According to DFT-r2SCAN, monoclinic SnHfO4 (No. 12) has a mass per unit volume of 7.227 g/cc, an average nearest-neighbor distance of 2.050 Å, a lattice parameter a of 11.18 Å, a b of 3.999 Å, a c-axis length of 7.966 Å and a lattice parameter β (conventional cell) of 111.2 deg.
At the DFT-r2SCAN level, tetragonal SnLaMg (No. 139) shows a room-temperature resistivity of 72.8 uOhm cm.
At the HSEsol level, tetragonal CrVMoWC2 (No. 99) shows an electronic density of states near the Fermi level (within about 0.2 eV) of 0.328 states/eV per atom, a G_H of 202.8 GPa, an E_VRH of 510.3 GPa, a C11 of 645.4 GPa, a C12 of 229.4 GPa and a C13 of 207.8 GPa.
At the DFT-PBEsol level, monoclinic BaP3 (No. 12) (+2% biaxial strain in the (100) plane) shows a strain energy of 5.014 meV/atom and a ⟨σ_∥⟩ (tension positive) of 1.675 GPa.
At the DFT (LDA) level, zinc-blende SiGe (F-43m) (+2.4% uniaxial strain along [001]) shows a volume of 21.0 Å3/atom.
At the DFT-PBEsol level, tetragonal copper aluminum oxide (No. 122) shows a min. optical phonon freq. at Γ (imag. as negative) of -88.53 1/cm.
At the DFT-PBEsol level, orthorhombic VCsTe3 (No. 20) (on the lattice of CsVSe3) shows an electronic density of states near the Fermi level (within about 0.2 eV) of 0.283 states/eV per atom.
According to rev-vdW-DF2, Sn2S3Te (P3m1) has an electronic density of states near the Fermi level (within about 0.2 eV) of 0.275 states/eV per atom.
According to DFT-r2SCAN, beta-Nb2N (P-31m) has a min. optical phonon freq. at Γ (imag. as negative) of 151.9 1/cm.
According to DFT-HSE06, monoclinic Al3GaP2Sb2 (No. 8) has an E_f of -0.43 eV atom⁻¹.
At the DFT-PBEsol level, orthorhombic CdPb2S3 (No. 71) shows a transverse elastic wave velocity in the polycrystal of 1.935 km/s and a θ_D from elastic constants of 224.5 K.
At the DFT (LDA) level, orthorhombic Al3Pd5 (No. 65) (on the lattice of Ni5Al3) shows an electronic density of states near the Fermi level (within about 0.2 eV) of 0.263 states/eV per atom.